With PBEsol, we obtain for Ba2MgUO6 (Fm-3m) (+1% biaxial strain in the (111) plane) an ε(0) of 23.2.